First-principles data

In3Zn3Sc2 [Pmmm] was studied in HSE06, where its ΔHf equals -0.4 eV/atom.